Within r²SCAN+rVV10, ZnInS2 [P-3m1] is found to have a shear modulus of 27 GPa and a Young's modulus of 71 GPa.
Within r²SCAN, SrCe2O4 [P63/mmc] is found to have a shear modulus of 38 GPa and a Young's modulus of 100 GPa.
Within r²SCAN+U, Sr8CoMn7Se8O48 [P312] is found to have a shear modulus of 59 GPa and a Young's modulus of 152 GPa.
As4S3 [P213] was studied in r²SCAN+rVV10, where its shear modulus equals 7 GPa and its Young's modulus equals 17 GPa.
NaTl4Nb3O14 [R-3m] was studied in r²SCAN, where its shear modulus equals 69 GPa and its Young's modulus equals 180 GPa.
filled skutterudite LaRu4As12 was studied in r²SCAN, where its shear modulus equals 82 GPa and its Young's modulus equals 205 GPa.
Co3Ni2Pt [C2/m] was studied in r²SCAN, where its shear modulus equals 99 GPa and its Young's modulus equals 260 GPa.
RbAlAs2S5 [P1] was studied in r²SCAN, where its shear modulus equals 9 GPa and its Young's modulus equals 23 GPa.
YCu3Au2 [R3m] was studied in r²SCAN, where its shear modulus equals 43 GPa and its Young's modulus equals 115 GPa.
Within PBEsol, MgSc2Zr2N5 [I4/mmm] is found to have a shear modulus of 170 GPa and a Young's modulus of 407 GPa.
Within r²SCAN, SmPt4In [F-43m] is found to have a shear modulus of 57 GPa and a Young's modulus of 154 GPa.
MnFe6Co4Al [Pmm2] was studied in r²SCAN, where its shear modulus equals 103 GPa and its Young's modulus equals 258 GPa.